{"formula": "monolayer ZrS2 on a polar monolayer of α-In2Se3-type Al2Se3", "case": "1×1 on 1×1 cells, the polar layer strained to fit, the polar layer's dipole away from ZrS2, which lies on its sixfold side", "xc": "rev-vdW-DF2 with spin-orbit coupling", "remark": "not checked against measurements", "energy of the ZrS2 valence-band top with respect to the polar layer's valence-band top [eV]": -0.228, "valence-band maximum (VBM) energy of ZrS2 aligned to the vacuum beneath the polar layer [eV]": -4.698, "CB offset of ZrS2 measured from the polar layer's CB edge [eV]": -0.554, "ZrS2 CB edge vs. vacuum below the polar layer [eV]": -3.636}
{"formula": "single-layer PtSe2 stacked on polar single-layer CuGaP2Se6", "case": "√3×√3/1×1 supercell, twist angle 30°, polar layer strained to match, its polarization pointing toward PtSe2, which is on its Cu side", "xc": "r2SCAN+rVV10", "remark": "not checked against measurements", "energy of the PtSe2 valence-band top with respect to the polar layer's valence-band top [eV]": -0.024, "valence-band maximum (VBM) energy of PtSe2 aligned to the vacuum beneath the polar layer [eV]": -6.131, "CB offset of PtSe2 measured from the polar layer's CB edge [eV]": 0.138, "PtSe2 CB edge vs. vacuum below the polar layer [eV]": -4.630}
{"formula": "monolayer boron phosphide on a polar monolayer of CuInP2Se6", "case": "2×2 on 1×1 cells, the polar layer strained to fit, the polar layer's dipole towards boron phosphide, which lies on its side with the Cu", "xc": "rev-vdW-DF2 with spin-orbit coupling", "remark": "not checked against measurements", "valence band offset (boron phosphide's edge minus the polar layer's) [eV]": 0.072, "valence band edge of boron phosphide relative to the vacuum below the polar layer [eV]": -5.746, "conduction band offset (boron phosphide's edge minus the polar layer's) [eV]": 0.039, "conduction band edge of boron phosphide relative to the vacuum below the polar layer [eV]": -4.892}
{"formula": "heterobilayer of monolayer H-MoTe2 over a polar monolayer of CuBiP2S6", "case": "√3×√3 on 1×1 cells, rotated by 30°, the polar layer strained to fit, the polar layer's dipole away from H-MoTe2, which lies on its side without the Cu", "xc": "HSE06 on r2SCAN+rVV10 geometries", "remark": "not checked against measurements", "valence band offset (H-MoTe2's edge minus the polar layer's) [eV]": 1.434, "valence band edge of H-MoTe2 relative to the vacuum below the polar layer [eV]": -4.927, "conduction band offset (H-MoTe2's edge minus the polar layer's) [eV]": 0.120, "conduction band edge of H-MoTe2 relative to the vacuum below the polar layer [eV]": -3.393}